Crystal & Symmetry & Method & Remark & Result \\
\hline
MgTi2Pd8 & C2/m & r²SCAN & - & CIE L* 81; CIELAB red-green coordinate a* 0.00; b* value -2; C* (CIELAB color) 2 \\
Tl3Pm2TmSe6 & C2/m & HSE & 4f levels left out & theoretical energy gap 1.66 eV \\